DFT results

transition-state theory on r2SCAN+rVV10 (no better than guessing on published processes) run on hydrogen-terminated germanium (100) (2×1, one hydrogen per dimer atom) compared to amorphous SiO2 with 4.1 OH groups per square nanometer, initial uptake of GeH4 with no inhibitor, precursor partial pressure 10 Pa (remark: this method missed its lab check on sticking probabilities; first steps on ideal surfaces, not a film's selectivity; one patch of a glass that a learned potential made; the reference surface relaxed to a lower form; the slab has a lower form; this approach missed its lab check on selectivity) finished: log10 of the uptake rate on hydrogen-terminated germanium relative to SiO2 at 400 °C = -0.9, log10 of the uptake rate on hydrogen-terminated germanium relative to SiO2 at 500 °C = -0.6, log10 of the uptake rate on hydrogen-terminated germanium relative to SiO2 at 600 °C = -0.4